Simulation summary

At the GGA-PBE level, tetragonal PbPdK2O4 [I-4m2] shows a density of states within about 0.2 eV of the Fermi level of 0.299 states/eV per atom.
At the GGA-PBE level, tetragonal Hf3BaO6 [P4/mmm] (lattice fixed to that of BaTi3O6) shows a density of states within about 0.2 eV of the Fermi level of 0.462 states/eV per atom.
At the MS2 level, tetragonal Pb2Fe2Lu [I4/mmm] shows a density of states within about 0.2 eV of the Fermi level of 0.664 states/eV per atom, a spin polarisation near the Fermi level of -12.53 % and a largest spin moment on one atom of 2.424 μB.
At the PBEsol+D3(BJ) level, orthorhombic In2TeP [Imma] shows a density of states within about 0.2 eV of the Fermi level of 0.209 states/eV per atom.
At the GGA-PBE level, trigonal PtWP2F2 [P3m1] (external pressure of 1.5 GPa) (remark: doubtful) shows a density of states within about 0.2 eV of the Fermi level of 0.304 states/eV per atom.
According to DFT-LDA, tetragonal InCr2 [I4/mmm] has a density of states within about 0.2 eV of the Fermi level of 0.927 states/eV per atom and a mean Fermi velocity of 2.832 10⁵ m/s.
According to GGA-PBEsol, cubic InAu2La [Fm-3m] (lattice fixed to that of TbAu2In) has a density of states within about 0.2 eV of the Fermi level of 0.414 states/eV per atom and a mean Fermi velocity of 7.593 10⁵ m/s.
At the rSCAN level, Ag [Im-3m] shows a density of states within about 0.2 eV of the Fermi level of 0.271 states/eV per atom and a mean Fermi velocity of 14.58 10⁵ m/s.
According to GGA-PBE, BaAl2NbO6 [R32] has a density of states within about 0.2 eV of the Fermi level of 0.523 states/eV per atom.
At the PW91 level, hexagonal ZnTe [P63/mmc] shows a density of states within about 0.2 eV of the Fermi level of 0.285 states/eV per atom and a mean Fermi velocity of 5.092 10⁵ m/s.
According to revPBE, a nanosheet of SnZrTe4 has a density of states within about 0.2 eV of the Fermi level of 0.339 states/eV per atom.
According to LAK, V2NbN3 [P-6m2] (remark: doubtful) has a density of states within about 0.2 eV of the Fermi level of 0.096 states/eV per atom.
At the revPBE level, tetragonal TaNa4O4 [I4/m] (remark: doubtful) shows a density of states within about 0.2 eV of the Fermi level of 0.053 states/eV per atom.
According to GGA-PBEsol, orthorhombic Ni3PtGe4 [Cmmm] (external pressure of 6 GPa) has a density of states within about 0.2 eV of the Fermi level of 0.460 states/eV per atom.
At the PBEsol+D3 level, trigonal AlInNSb [P3m1] shows a density of states within about 0.2 eV of the Fermi level of 0.237 states/eV per atom.
According to LAK, orthorhombic NbZrHfN3 [Imm2] (ε_[100] = +1%, uniaxial) has a density of states within about 0.2 eV of the Fermi level of 0.301 states/eV per atom.